DFT results

r²SCAN, of the electrons alone, at long wavelengths run on LiBH4 (#186) finished: refractive index = 1.618, birefringence = 0.009
r²SCAN, of the electrons alone, at long wavelengths run on Cs2LaAcO4 (#164) finished: refractive index = 1.944, birefringence = 0.072
r²SCAN, of the electrons alone, at long wavelengths run on Ba3In2WO9 (#164) finished: refractive index = 2.120, birefringence = 0.008
r²SCAN, of the electrons alone, at long wavelengths run on TlCuTe (#62) finished: refractive index = 3.629, birefringence = 0.312
r²SCAN, of the electrons alone, at long wavelengths run on RbIBr2 (P21/m) finished: refractive index = 1.987, birefringence = 0.866
r²SCAN, of the electrons alone, at long wavelengths run on α-Na3PO4 (#114) finished: refractive index = 1.510, birefringence = 0.004; vs experimental value: refractive index 1.508 (at 589 nm, greatest principal value)
r²SCAN, of the electrons alone run on LuYCl3 (#12) finished: refractive index = 2.537, birefringence = 0.661
r²SCAN, of the electrons alone, at long wavelengths run on Cd(IO3)2 (P21) finished: refractive index = 1.928, birefringence = 0.204
r²SCAN, of the electrons alone, at long wavelengths run on MgBe2F6 (P1) finished: refractive index = 1.328, birefringence = 0.009
r²SCAN, of the electrons alone, at long wavelengths run on TlScO2 (#59) finished: refractive index = 3.048, birefringence = 1.449
r²SCAN, of the electrons alone, at long wavelengths run on AgC4N3 (Fdd2) finished: refractive index = 1.762, birefringence = 0.332
r²SCAN, of the electrons alone run on Be2SiSe4 (I-4) finished: refractive index = 2.483, birefringence = 0.018
PBEsol, of the electrons alone, at long wavelengths run on Nb2O5 (Cm) finished: refractive index = 2.251, birefringence = 0.143; vs experimental value: Nb2O5 (B, C2/c): refractive index 2.64 (at 632.8 nm)
r²SCAN, of the electrons alone, at long wavelengths run on BiPaO4 (#59) finished: refractive index = 2.500, birefringence = 0.088
r²SCAN, of the electrons alone, at long wavelengths run on Lu3GaZr2F20 (C2/c) finished: refractive index = 1.486, birefringence = 0.009
r²SCAN, of the electrons alone, at long wavelengths run on NaZnP (#187) finished: refractive index = 2.753, birefringence = 0.935